First-principles data

Compound  Space group  System  Method  γ_surf [J/m²]
(0001) TaGeSi surface  P3_212  11.1 Å film  PBEsol  2.30
(001) B1 PbTe surface  -  16.1 Å film  optB88-vdW  0.35